Calculated properties

With harmonic transition-state theory on r2SCAN+rVV10//rev-vdW-DF2, we obtain for the decomposition of adsorbed SiH4 to adsorbed SiH3 and adsorbed H on silicon-terminated Mo3Si(110) with 17.7 preadsorbed silicon atoms per square nanometer (simulation cell of 1.35 nm² in the surface plane) (remark: the same calculation in rev-vdW-DF2 missed its lab check on clean surfaces' barriers; the saddle has no imaginary mode on a rigid slab; the search may have missed a lower arrangement of the layer) a lg(k_fwd/s⁻¹) at 200 °C of 2.9, a lg(k_fwd/s⁻¹) at 300 °C of 4.2, a lg(k_fwd/s⁻¹) at 400 °C of 5.2 and a log10 of the reaction probability per incident gas molecule at 300 °C of -7.0.
With r2SCAN+rVV10, we obtain for the reaction Si-O + HBr → Si-Br + H-O of one molecule with one Si-O bond in amorphous HfSiO4 (at one 1.6 Å bond picked for a low transition state and for a low product, with the attacked Si bonded to 4 O, and the leaving O to 2 Si at an angle of 130° to the bond) (remark: this method missed its lab check on reaction energies; a learned potential made the glass; the search is unsure in glasses with a metal; the attacked bond doesn't fully break) a reaction Gibbs energy at 25 °C and 1 bar partial pressure of each gas of 0.13 eV, a reaction Gibbs energy at 400 °C and 1 bar partial pressure of each gas of 0.73 eV and a reaction Gibbs energy at 900 °C and 1 bar partial pressure of each gas of 1.50 eV.
With TASK, we obtain for O_i near the Al2O3/GaN(0001) interface (interface 1: Ga-polar GaN (0001) vs. amorphous Al2O3, site 3.8 Å inside the Al2O3, bonded to 2 Al + 1 O when charged 0, to 3 Al when charged -2) (remark: one site in one model; a metastable level in HSE06; the same calculation in HSE06 missed its lab check) an ε(0/-1) − E_VBM, GaN of 0.58 eV and an ε(-1/-2) − E_VBM, GaN of 0.10 eV.
With r2SCAN, we obtain for an In atom (bonded to 4 O and 1 H; to 4 O without the defect; 2.08 Å from the defect) at interstitial H (charge -1; as H on metal; nearest metals In at 2.0 Å, In at 2.1 Å, In at 2.1 Å, In at 2.4 Å and In at 4.0 Å) in non-crystalline In-Ga oxide of metal composition In:Ga = 3:1 (remark: such values missed their lab check, which had only other elements; a learned potential made the glass; usually not the lowest form at this charge) a C_Q (e²qQ/h) of ¹¹⁵In of 172 MHz and a quadrupole asymmetry parameter η of 0.33.
Calculations on La_Hf at the 180° domain wall on (010) in polar orthorhombic HfO2 (space group Pca2_1) (with the tetragonal pattern reversed and the polar layers in register, which is locally Pbca, at +1% biaxial strain across the polar axis, charge -1, defect at (0, 0, 0) of the non-polar parent's cell, one defect per 53 Å² of wall) with r2SCAN+rVV10 (remark: not checked against measurements; uncorrected for its images' field, which can attract the wall) yield a defect–wall interaction energy, with attraction counted as positive of 0.090 eV and a defect energy offset between the two domains, magnitude of 0.000 eV.
With RPBE//r2SCAN+rVV10, we obtain for the reaction S-H* + Ti(NMe2)4 → S-Ti(NMe2)3* + HNMe2 (first ligand exchange) on zinc-blende ZnS(110), with one H2S for each top Zn, a third of them split into SH and H (1.22 nm² slab cell) (remark: not checked against measurements; the reference surface relaxed to a lower form) an E_ads before reaction (negative = bound) of 1.02 eV, a reaction energy from separated reactants to separated products of -0.27 eV, a reaction energy ΔE, separated reactants → adsorbed products (before desorption) of 0.07 eV and an E_des (product) of -0.34 eV.
Calculations on the reaction [Sb(OH)6]⁻ + C2H4O2 ⇌ [Sb(C2H3O2)(OH)5]⁻ + H2O in aqueous solution (ligand, in any protonation state: acetate) with LC-ωPBE-D3(BJ)/SMD//B3LYP-D4 with no outer waters (remark: not checked against measurements, and ωB97M-V/SMD's mean absolute error on binding constants is 9.3 log units) yield a decimal logarithm of the equilibrium constant K at 25 °C of 0.6.
With r2SCAN, we obtain for a Zn atom (bonded to 4 O; 3.36 Å from the defect) at interstitial H (charge +1; as a hydroxyl; nearest metals Ga at 2.3 Å, Ga at 2.6 Å, In at 2.8 Å, Zn at 2.9 Å and In at 3.0 Å) in a-InGaZnO4 obtained at a quenching rate of 3 K ps⁻¹ (remark: not checked against measurements; a learned potential made the glass; includes a lasting rearrangement of the glass; without the cell's charged background, about 0.2 eV higher per unit of positive charge; with the core hole its sign may differ) a Zn 1s XPS binding energy shift (initial-state approximation) referenced to the mean of all Zn sites in the defect-free film of -0.01 eV and an initial-state contribution to the Zn 1s binding energy shift, referenced to the same atom with no defect present of -0.05 eV.
With PBEsol ΔSCF on r2SCAN+rVV10 geometries, we obtain for a Cl atom (in Cl2HSi; bonded to Si) of reacted SiHCl3 (split into Cl2HSi (on Cu and O) and Cl (on Cu)) on bare, unpassivated (111) Cu2O (θ = 0.81 nm⁻²) (remark: its lab check passed, but had no case like this; another termination may be more stable; the surface is metastable, as it has a lower form; includes a rearrangement of the slab; other products may be lower; less sure, as electrons probably drifted into a level that the hole pulls down) a Cl 2p3/2 binding energy (referenced to the vacuum level of the adsorbate-free surface, calibrated to one measured line) of 205.55 eV.
Calculations on argon trapped by the silicon vacancy in cubic trinickel silicide (Ni3Si) (Pm-3m) (Ar coordinated by 12 Ni) with PBEsol on rescaled r2SCAN geometries (remark: not checked against measurements; the lowest interstitial has a host atom off its site, which may take a high barrier to reach; in the undisturbed crystal it would dissolve less, bind to vacancies more strongly and perhaps move faster; the small cell strains the interstitial, raising its energy) yield a ZPE-uncorrected E_bind(Ar_i–vacancy) with attraction taken as positive of 6.75 eV and an Ar–vacancy binding energy (relative to interstitial Ar, positive for attraction, with r2SCAN ZPE correction) of 6.75 eV.
Calculations on copper on a zirconium site at a coherent twin boundary on (111) passing through the cation plane in cubic zirconium nitride (ZrN) (Fm-3m) with PBEsol on r2SCAN geometries (remark: not checked against measurements; the reference site may not be converged; a lower structure may be missing) yield a segregation energy at the site closest to the fault plane (negative = bound) of 0.493 eV and a segregation energy at the lowest-energy site near the fault (negative = bound) of 0.043 eV.
Calculations on an O atom (of a hydroxyl; neighbours Ga at 1.92 Å (which has 4 O), Zn at 2.12 Å (4 O), Zn at 2.34 Å (5 O); H at 0.974 Å; 0.97 Å from the defect) at interstitial H (charge -1; as a hydroxyl; nearest metals Zn at 2.5 Å, Ga at 2.5 Å, Zn at 2.6 Å, Zn at 2.7 Å and Zn at 3.0 Å) in amorphous Ga-Zn oxide (Ga:Zn = 1:2) with r2SCAN (remark: not checked against measurements; a learned potential made the glass; metals trap two of the electrons, and in HSE06 such forms are almost never as stable as charge +1; includes a lasting rearrangement of the glass; without the cell's charged background, about 0.2 eV higher per unit of positive charge; with the core hole its sign may differ) yield an O 1s XPS binding energy shift (initial-state approximation) referenced to the mean of all O sites in the defect-free film of 0.98 eV and an initial-state contribution to the O 1s binding energy shift, referenced to the same atom with no defect present of 1.29 eV.
Calculations on a Pb-on-Zr substitution (Pb_Zr) in monoclinic zirconia (P21/c) (charge -1, spin 1/2, about C1 symmetry, nucleus: Pb with 7 O at 2.17 to 2.48 Å, part of the defect and with the most spin) with HSE06 (remark: this charge is never the stable one) yield a N↑ − N↓ in the atom's Voronoi cell of 0.339 electrons, a Ns↑ − Ns↓ in the atom's PAW sphere of 0.356 electrons and a d-projected spin magnetization within the atom's PAW sphere of 0.001 electrons.
Calculations on an In atom (neighbours O at 2.10, 2.14, 2.17, 2.25 and 2.33 Å; H at 1.90 Å; nearest metal In at 3.05 Å; 1.9 Å from the defect) at interstitial H (charge -1; as H on metal; nearest metals In at 1.9 Å, In at 2.0 Å, Zn at 2.3 Å, Zn at 2.8 Å and In at 3.2 Å) in amorphous In-Ga-Zn oxide (In:Ga:Zn = 3:1:2) with r2SCAN (remark: such values missed their lab check, which had only other elements; a learned potential made the glass; usually not the lowest form at this charge) yield a C_Q (e²qQ/h) of ¹¹⁵In of -178 MHz and a quadrupole asymmetry parameter η of 0.85.
Calculations on a C atom (bonded to O and S, and to Si and Ti of the surface) of intact adsorbed COS on bare C54-phase TiSi2(001) (θ = 0.64 nm⁻²) with r2SCAN on r2SCAN+rVV10 geometries (remark: the thin slab distorts; the surface is metastable, as it has a lower form; partly dissociated, with a bond stretched by over 18%) yield a ground-state partial charge on C from Bader analysis of -0.26 e, a net Bader charge of the core-ionized carbon atom, core-hole charge included of -0.81 e and a change in adsorbate Bader electron population from the ground state to the core-hole state (overestimates electron transfer) of 0.90.
With HSE06-D3(BJ)//r2SCAN+rVV10 with a CCSD(T) cluster correction, we obtain for the etch step (*C)3Si• + ClF3(g) → (*C)3SiF + ClF2(g) (the dangling bond taking F from ClF3) on 4H-SiC(0001), with one H on each top Si atom (0.98 nm² cell) (remark: not checked against measurements; a structure isn't fully relaxed; on the hexagonally stacked one of this polytype's two terraces) a reaction energy from separated reactants to separated products of -4.76 eV.
With RPBE, we obtain for Ni at the (10-13)[1-210] symmetric tilt grain boundary in hcp Ru (one solute atom per 0.67 nm²) (remark: only its sign in r2SCAN was checked against measurements) a solute-induced change in the work of separation per solute atom in the Rice-Wang model, lowest-energy site on either fracture surface (negative = embrittling) of -0.38 eV.
With r2SCAN-D4/SMD//B3LYP-D4, we obtain for Ta–O bond cleavage in TaO(OH)2-OTaO(OH)2 (a cluster model of Ta2O5) by OH⁻ in aqueous solution (2 additional explicit water molecules, 1 M etchant, hydrolysis) (remark: this method missed its lab check; rough, as its top isn't a saddle; the metal has fewer neighbors than in many solids, so may react far more easily than its film; the metal may hold too few waters; ωB97M-V's barriers on metals are below measured ones; forms with a further bridge, which can be much lower, were left out) a Gibbs energy of activation at 25 °C taken as the largest increase from the reactants or any preceding minimum of 44.9 kJ/mol and a base-10 logarithm of the per-bond Eyring rate in s⁻¹ at 25 °C and an etchant concentration of 1 mol L⁻¹ of 4.9.
With ωB97M-V//ωB97X-D3(BJ), we obtain for gaseous Mo(CO)4(py)⁻ (anion of: tetracarbonyl(pyridine)molybdenum) a spin multiplicity of the lowest electronic state of 2.
Calculations on Cu_5/F-TiN(111) (full F layer on the next N sites) (minimum-energy configuration found, non-reacted with the surface) with r2SCAN+rVV10 (remark: this method missed its lab check; the intact adatom is only metastable; an idealized termination) yield an energy per atom to break the cluster up completely into isolated adatoms on the surface of 1.84 eV and a ΔE for detaching one adatom to infinite separation on the surface of 2.50 eV.
Calculations on the band of the bend of OH bonded to Si (mixed with the Si-O stretch of OH bonded to Si; motion of the slab's own bonds; the lower in wavenumber of 2 such; 2 modes per cell) at the reacting site after the step La-O-H* + HfCl4 → La-O-HfCl3* + HCl (earlier: LaCp3 binds at O-H and loses Cp as CpH, then H2O replaces the grafted group's Cp with OH, releasing CpH (twice)) on SiO2(101) (α-cristobalite, 4.9 single silanols/nm²) (lateral cell size 1.6 nm²) with r2SCAN+rVV10 (remark: not checked against measurements; the product may have lower forms; less sure, as it couples to atoms that were held) yield an absolute IR intensity A per cell (E-field perpendicular to the surface) of 82 km/mol.
With HSE06 on r2SCAN geometries, we obtain for a Ga atom (bonded to 5 O at 1.87 to 2.34 Å) in non-crystalline In-Ga oxide of metal composition In:Ga = 1:2 (sample 5, generated by quenching, no defect introduced) (remark: such values missed their lab check; a learned potential made the glass) a ⁷¹Ga C_Q of -13.8 MHz.
With RPBE//rev-vdW-DF2, we obtain for SiH3N(CH3)2 adsorbed on Si-terminated tetragonal WSi2(112) precovered with 18.5 W per nm² (1.24 nm² cell) (remark: the same calculation in rev-vdW-DF2 missed its lab check on clean surfaces; a pose with a barely broken bond is lower; an adsorbed state may be short-lived; it may split as it lands; the layer is metastable; it binds differently on the clean surface) a coverage-induced change in adsorption energy from the clean surface (positive if weaker) of -2.45 eV.
With r2SCAN with a full core hole, we obtain for an O atom (neighbours Zn at 1.99 Å (which has 4 O), Zn at 2.05 Å (4 O), Zn at 2.06 Å (4 O), In at 2.26 Å (5 O)) in non-crystalline In-Zn oxide of metal composition In:Zn = 1:1 (pristine, quenched model 6, 1 eV broadening, energies calibrated against the measured ZnO peak) (remark: such values missed their lab check; a learned potential made the glass) an oxygen K-edge XAS onset (0.25 Mb cross-section threshold) of 531.53 eV, a normalized first moment of the O K-edge XAS spectrum over 528–548 eV of 538.31 eV, an energy position of peak 1 of 3 in the O K-edge X-ray absorption near-edge structure of 533.7 eV, an E_peak (O K-edge XAS, 2nd of 3 peaks) of 535.5 eV and a position of the 3rd of 3 oxygen K-edge X-ray absorption peaks of 539.9 eV.
With HSE06-D3(BJ)//r2SCAN+rVV10, we obtain for the reaction Zr(OiPr)* + iPrOH(g) → Zr(OiPr)2* + H* (on O) at a top Zr atom (originally bonded to 6 O) on m-ZrO2(-111), clean surface (lateral cell area of 1.33 nm²) (remark: not checked against measurements) a reaction energy of the ligand uptake step of -1.65 eV.
Calculations on an m-Hf0.5Zr0.5O2 (-111) slab in vacuum (P21/c, 6 cation layers) (Hf and Zr in alternate planes, with 2 H2O taken up on each face, doped with 2 Y for Hf and 1 O vacancy per 44 Å² cell, dopants in the outermost cation layer at the face with the higher vacuum level before doping) with PBEsol on r2SCAN+rVV10 geometries (remark: not checked against measurements; sensitive to the arrangement of H) yield a Δ(ΔE_vac) on doping (higher minus lower vacuum-level face of the undoped film) of -1.43 eV.
With r2SCAN+rVV10, we obtain for an O atom (in C2H5O; bonded to C, and to Al of the surface; accepting an H bond from O) of reacted EtOH (split into C2H5O (on Al) and H (on O)) on bare amorphous Al2O3 (coverage 0.90 per nm²) (remark: one small patch, and a learned potential made the glass; other products may be lower) a d(O–C) of 1.43 Å, an O–Al bond length to the surface of 1.73 Å, a H···acceptor distance of the hydrogen bond accepted from O of 1.57 Å and a height above the topmost non-hydrogen atom of the adsorbate-free surface of 0.7 Å.
Calculations on Si on C's site near the interface of nitrided SiO2 on the polar faces of 4H-SiC (0.7 Å into the 4H-SiC from interface 1, the Si face, (0001), of 4H-SiC against nitrided SiO2, at a site bonded to 4 Si) with r2SCAN (remark: one site in one model; one charge is only metastable; includes a wider rearrangement of the stack; the same calculation in HSE06 missed its lab check) yield a trap energy ET − EV for the +2/+1 transition, with EV of 4H-SiC of -0.41 eV.
Calculations on the oxidative attack of aqueous H2O2, together with HCl, on the Si–Ge bond of the SiGe model cluster Si(GeH3)2(OH)-GeH3 (1 mol dm⁻³ preassociated etchant, 3 further water molecules treated explicitly, oxidation in more than one elementary step) with LC-ωPBE-D3(BJ)/SMD//B3LYP-D4 (remark: this method missed its lab check) yield a ΔGRC relative to isolated reactants (T = 25 °C) of 20.4 kJ/mol, a ΔG(INT) vs. separated reactants (adduct, 25 °C) of 52.5 kJ/mol and a ΔG of the product complex vs. separated reactants (25 °C) of -440.4 kJ/mol.
Calculations on the gas-phase reaction NbCl3I2 + HI → NbCl2I3 + HCl with ωB97X-D3(BJ) yield a length of the reacting Nb–Cl bond in the first reactant of 2.26 Å, a Mayer bond order of the reacting Nb-Cl bond in the first reactant of 1.14, a Hirshfeld partial charge on the Nb atom of the first reactant of 0.61 e, a R_H–I (reacting bond in reactant 2) of 1.61 Å and a second-reactant Mayer bond order for the H–I bond that undergoes reaction of 0.99.
With r2SCAN molecular dynamics, we obtain for one impact of a neutral 15 eV Ar atom on Cl-covered GaN(0001), θ = 0.75 per top Ga atom (θi = 0°, aimed at a spot 0.1 Å from the highest-lying Ga atom, trajectory line 1.78 Å from Cl lying 1.8 Å above the top and 1.85 Å from Cl lying 1.8 Å above the top, T = 0 K, depth counted down from the host's highest atom, negative above it) (remark: one trajectory, not a mean) an instantaneous slab kinetic energy (t = 386.5 fs) of 4.93 eV.
With binary-encounter-Bethe (BEB) theory on G0W0 levels//ωB97X-D3(BJ), we obtain for gaseous MoBr2(CO)2 (name: dibromodicarbonylmolybdenum) (remark: not checked against measurements) a total ionisation cross section σ_ion for 70 eV electrons of 19.7 Å², a total ionisation cross section σ_ion for 100 eV electrons of 19.0 Å², a total ionisation cross section σ_ion for 200 eV electrons of 15.0 Å², a total ionisation cross section σ_ion for 500 eV electrons of 8.83 Å² and a total ionisation cross section σ_ion for 1000 eV electrons of 5.36 Å².